Calculated properties

Crystal; Space group; Method; Remark; Excess enthalpy over a mechanical mixture of P4/mmm Nb2FeZn and P4/mmm Zr2FeZn [meV per atom]
Fe3Nb2Zn3Zr4; C2/m, #12; r2SCAN; doubtful: the cell and its end members may not have kept one structure; -10.23